Calculated properties

According to rVV10, TiNBr [R-3m] has a calculated band gap of 0.5 eV.